Simulation summary

We ran transition-state theory on r2SCAN+rVV10 on the reaction O-H* + MoCl5 → O-MoCl4* + HCl at a full inhibitor layer of methanesulfonic acid (bound by MeSO3H + OH* → CH3SO3* + H2O; 3.4 per nm²) on amorphous SiO2 with 4.1×10¹⁴ OH/cm² (in-plane cell area 1.45 nm², pressure of the gas 10 Pa) (remark: not checked against measurements; a higher saddle may lie on the way; one patch of a glass that a learned potential made; the slab has a lower form; with estimated vibrations) and found that its log10 of the net turnover frequency in s⁻¹ at 250 °C, neglecting competing reactions is -19.4, its log10 of the net turnover frequency in s⁻¹ at 400 °C, neglecting competing reactions is -15.2 and its log10 of the net turnover frequency in s⁻¹ at 550 °C, neglecting competing reactions is -12.5.